Within r²SCAN+rVV10, Y4NiRh3BiTe3 (R3m) is found to have a shear elastic modulus of 51 GPa and a Young's modulus (Y) of 131 GPa.
boron monosulfide (P2/m) was studied in r²SCAN, where its shear elastic modulus equals 50 GPa and its Young's modulus (Y) equals 120 GPa.
α-cesium monoantimonide was studied in r²SCAN, where its shear elastic modulus equals 5 GPa and its Young's modulus (Y) equals 13 GPa.
Within GGA-PBEsol, TaNb2Se (P4/nmm) is found to have a shear elastic modulus of 44 GPa and a Young's modulus (Y) of 112 GPa.
Sc2PdAg (Fm-3m) was studied in GGA-PBEsol, where its shear elastic modulus equals 31 GPa and its Young's modulus (Y) equals 86 GPa.
KSrSi2O6 (Fm-3m) was studied in r²SCAN, where its shear elastic modulus equals 149 GPa and its Young's modulus (Y) equals 363 GPa.
Pt2SnSb2Te (P2_1) was studied in r²SCAN+rVV10, where its shear elastic modulus equals 68 GPa and its Young's modulus (Y) equals 171 GPa.
Li3SnTe (P4/nmm) was studied in GGA-PBEsol, where its shear elastic modulus equals 18 GPa and its Young's modulus (Y) equals 45 GPa.
Be2ThB2O7 (Pmn2_1) was studied in r²SCAN+rVV10, where its shear elastic modulus equals 118 GPa and its Young's modulus (Y) equals 294 GPa.
CaMg2Pd intermetallic (Cmcm) was studied in r²SCAN, where its shear elastic modulus equals 19 GPa and its Young's modulus (Y) equals 51 GPa.
NbSiO4 (I4_1/amd) was studied in r²SCAN, where its shear elastic modulus equals 87 GPa and its Young's modulus (Y) equals 230 GPa.
Within r²SCAN, Hf24N23 (hafnium nitride) (P31m) is found to have a shear elastic modulus of 163 GPa and a Young's modulus (Y) of 406 GPa.
Within r²SCAN+rVV10, Tl6Ti2O6S (Pmmn) is found to have a shear elastic modulus of 9 GPa and a Young's modulus (Y) of 23 GPa.
Within r²SCAN, Pa5Ni4In intermetallic (P4/m) is found to have a shear elastic modulus of 48 GPa and a Young's modulus (Y) of 127 GPa.
Within r²SCAN+U, Cu2CdO4 (copper cadmium oxide) (I4_1/a) is found to have a shear elastic modulus of 56 GPa and a Young's modulus (Y) of 149 GPa.
Within r²SCAN+U, Cu4ZnTa2SbO12 (P1) is found to have a shear elastic modulus of 83.5 GPa and a Young's modulus (Y) of 215 GPa.
YBiSb2O8 (P2/c) was studied in r²SCAN, where its shear elastic modulus equals 44 GPa and its Young's modulus (Y) equals 108 GPa.
Within r²SCAN, ScZrH6 (scandium zirconium hydride) (Pm-3) is found to have a shear elastic modulus of 87 GPa and a Young's modulus (Y) of 213 GPa.
Within r²SCAN+D4, germanium selenide (Cmc2_1) is found to have a shear elastic modulus of 14 GPa and a Young's modulus (Y) of 36 GPa.
Tl5VO5 (thallium vanadium oxide) (P1) was studied in r²SCAN+rVV10, where its shear elastic modulus equals 11 GPa and its Young's modulus (Y) equals 30 GPa.
Within r²SCAN, In6MoO12 (indium molybdenum oxide) (R-3) is found to have a shear elastic modulus of 80 GPa and a Young's modulus (Y) of 209 GPa.
FeNi4 intermetallic (I4/m) was studied in r²SCAN, where its shear elastic modulus equals 94 GPa and its Young's modulus (Y) equals 246 GPa.
AgCuO2 (silver copper oxide) (P2_1/c) was studied in r²SCAN, where its shear elastic modulus equals 32 GPa and its Young's modulus (Y) equals 88 GPa.
SrMgH4 (strontium magnesium hydride) (Cmc2_1) was studied in r²SCAN+rVV10, where its shear elastic modulus equals 30 GPa and its Young's modulus (Y) equals 72 GPa.
Sb3AsS6 (Pmc21) was studied in r²SCAN+rVV10, where its shear elastic modulus equals 17 GPa and its Young's modulus (Y) equals 41 GPa.
Sm2GeO5 (C2/c) was studied in r²SCAN, where its shear elastic modulus equals 50 GPa and its Young's modulus (Y) equals 122 GPa.
Ba7PbMn6O20 (Cm) was studied in r²SCAN, where its shear elastic modulus equals 51 GPa and its Young's modulus (Y) equals 131 GPa.
CaY3Te3I2 (R3m) was studied in r²SCAN+rVV10, where its shear elastic modulus equals 16 GPa and its Young's modulus (Y) equals 40 GPa.
Within r²SCAN, Zr4CN3 (P63/mmc) is found to have a shear elastic modulus of 149 GPa and a Young's modulus (Y) of 373 GPa.
Within r²SCAN, GaAlP2 (gallium aluminum phosphide) (Pna2_1) is found to have a shear elastic modulus of 53 GPa and a Young's modulus (Y) of 133 GPa.
RhIrP (rhodium iridium phosphide) (F-43m) was studied in r²SCAN, where its shear elastic modulus equals 102 GPa and its Young's modulus (Y) equals 271 GPa.
HfPt3Cu2Be12 intermetallic (Imm2) was studied in GGA-PBEsol, where its shear elastic modulus equals 128 GPa and its Young's modulus (Y) equals 308 GPa.